Computed values

HfNbS$_{2}$Te$_{2}$ (P3m1, #156) was studied in DFT-HSE06, where its theoretical band gap equals 0.00 eV.
TiSe (P$\bar{6}$m2, #187) was studied in DFT-HSE06, where its theoretical band gap equals 0.00 eV.
Within PBEsol+DMFT, Ni2Au (P-3m1) is found to have a theoretical band gap of 0.00 eV.
Within DFT-HSE06, BeAl$_{2}$Te$_{4}$ (I$\bar{4}$, #82) is found to have a theoretical band gap of 2.44 eV.
TaNbAsP (Cm, #8) (1 + 1 superlattice) was studied in mBJ, where its theoretical band gap equals 0.00 eV.
MnNiN (P2$_{1}$2$_{1}$2, #18) (2 + 2 superlattice) was studied in DFT-HSE06 (remark: doubtful), where its theoretical band gap equals 0.00 eV.
Within DFT-PBEsol, Ti$_{2}$CrWMn$_{2}$ (P4mm, #99) (1 + 1 superlattice) is found to have a theoretical band gap of 0.00 eV.
Within N12-SX, Rb$_{2}$CuAuC$_{4}$ (P4/mmm, #123) (1 + 1 superlattice) is found to have a theoretical band gap of 2.84 eV.
RbScSeS (Pc, #7) (2 + 2 superlattice) was studied in PBEsol0, where its theoretical band gap equals 3.27 eV.
Within DFT-HSE06, Nb$_{2}$Ir$_{2}$SiGe (P$\bar{6}$m2, #187) is found to have a theoretical band gap of 0.00 eV.
BaCaCu$_{2}$AsSb (Pmma, #51) (1 + 1 superlattice) was studied in DFT-HSE06, where its theoretical band gap equals 0.26 eV.
BaMgCoGa$_{2}$ (P4/mmm, #123) was studied in HISS, where its theoretical band gap equals 0.00 eV.
Within DFT-HSE06, YLuNb$_{2}$O$_{8}$ (C2, #5) (1 + 1 superlattice) is found to have a theoretical band gap of 5.29 eV.
Within r²SCAN+SOC, Sc4Au2TlCd (P4/mmm) (1 + 1 superlattice) is found to have a theoretical band gap of 0.00 eV.
Ba$_{2}$Ag$_{4}$Zn$_{2}$SiGe (Pmn2$_{1}$, #31) (2 + 2 superlattice) was studied in DFT-HSE06, where its theoretical band gap equals 0.00 eV.
Within optB88-vdW, GeS2 (I-42d) (remark: doubtful: it relaxed to a cell whose proportions differ from the given one's by over 8%) is found to have a theoretical band gap of 1.86 eV. In experiments on GeS2 (amorphous), the optical gap is 3.07 eV (298 K, Tauc gap).